Calculated properties

- Si-C cleavage by F⁻(aq) in SiF<sub>3</sub>-CH<sub>2</sub>CH<sub>2</sub>SiH<sub>3</sub> (cluster model for SiC or SiCO), 3 further explicit waters, etchant at 1 mol/L, associative path: r²SCAN-D4/SMD//B3LYP-D4 (remark: this method missed its lab check; the change with temperature is unreliable) log10 of the Eyring rate per bond in s⁻¹ (80 °C, 1 mol/L of etchant) -4.3
- Ru(cymene)(chd)/purge/CH<sub>3</sub>OH/purge sequence for thermal ALD of Ru on Ru(10-15), doses: 10 Pa for 2 s then 100 Pa for 10 s, with 5 s purges, chd: 1,3-cyclohexadiene, cymene: p-cymene: a mean-field microkinetic model on RPBE//rev-vdW-DF2 (worse than guessing on published processes) (remark: this model missed its lab check; every site acts as a step edge in the model; the precursor already loosens a ligand as it lands; the model has no sink for the precursor's carbon, so any that stays limits growth; unlimited, CVD-like growth from an endless supply of gas, with solid C favoured) net Ru growth per cycle (200 °C) 49 atoms/nm²
- initially adsorbate-free hexagonal La<sub>2</sub>O<sub>3</sub>(0001) bearing 3.3 adsorbed HCl per nm², 1.20 nm² cell: HSE06//r²SCAN+rVV10 (remark: a rebuilt layer, which a real surface needn't reach) highest occupied level of the slab's upper half (relative to vacuum) -6.97 eV, lowest unoccupied level of the slab's upper half (relative to vacuum) -1.93 eV
- a-InGaZnO (In:Ga:Zn = 10:1:1), O atom (bonded to 1 In and 2 Ga; 3.01 Å from the defect) at an O vacancy (charge 0; the missing O was bonded to 2 Ga and 1 Zn; nearest metals Ga at 1.5 Å, Ga at 1.7 Å, Zn at 2.1 Å, Ga at 3.2 Å and In at 3.5 Å): r2SCAN meta-GGA (remark: such values missed their lab check; a learned potential made the glass; it may ionize in a larger cell) quadrupole coupling C_Q of ¹⁷O 6.85 MHz, field-gradient asymmetry η 0.22
- an extra O atom in amorphous W50Si20N30, in one cell, at the highest saddle of the easiest endless path, with nearby atoms Si 1.67, W 2.08, W 2.09, W 2.58 Å away, without zero-point energy: PBEsol on rescaled r²SCAN geometries (remark: not checked against measurements; for H in metallic glasses such barriers are mostly above the measured ones; a learned potential made the glass) activation energy of permeation (per atom, from triplet O2 gas) -0.63 eV, activation energy of diffusion 2.30 eV
- germanium monotelluride (R3m, No. 160), polar rhombohedral structure, in tension along [10-1-1], other stresses relaxed: r2SCAN meta-GGA Young's modulus (at small strain) 38 GPa
- beta-Ga2O3 (C2/m), Be on Ga's site next to In on Ga's site, charge 0, spin 1/2, on the Ga site with 4 O at a mean 1.84 Å and the Ga site with 6 O at a mean 2.00 Å, about C1 symmetry, nucleus: O with 1 Be at 1.84 Å, 1 Ga at 2.10 Å and 1 In at 2.22 Å, with the most spin: PBEsol on HSE06 geometries isotropic ¹⁷O hyperfine coupling a -24.3 MHz, axial ¹⁷O hyperfine coupling b (A∥ = a + 2b) -89.4 MHz, quadrupole coupling eQVzz/h of ¹⁷O -7.82 MHz, net spin on the atom (in its Voronoi cell) 0.617 electrons
- gallium(III) nitride, Si substitutional on N, neutral, 1 unpaired electron, 1e20 defects/cm³: r²SCAN + T-matrix and Boltzmann transport (remark: this method missed its lab check; leaves out scattering by the defect's spin or reorientation; the change in the bonds probably reaches beyond the atoms calculated) mean phonon-defect scattering rate (1 THz) 0.85 ns⁻¹, mean phonon-defect scattering rate (1.5 THz) 5.3 ns⁻¹, mean phonon-defect scattering rate (2 THz) 23 ns⁻¹, mean phonon-defect scattering rate (3 THz) 140 ns⁻¹, mean phonon-defect scattering rate (4 THz) 160 ns⁻¹, mean phonon-defect scattering rate (6 THz) 82 ns⁻¹